Computed values

| formula | space group | system | method | remark | result |
|---|---|---|---|---|---|
| (11-20)-oriented Ba1 Si1 Zn1 surface | P6<sub>3</sub>/mmc, hexagonal | film thickness 6.4 Å | DFT-HSE06 | doubtful: it includes the strain energy of another functional's geometry | surface energy 0.84 J/m² |
| Hf5 Mn1 Sb2 | I4/mcm, tetragonal | - | PBEsol+DMFT | - | largest lasting moment of a d shell in the paramagnet 0.744 μB; largest instantaneous moment of a d shell 2.122 μB; mass enhancement of the quasiparticles 1.286 |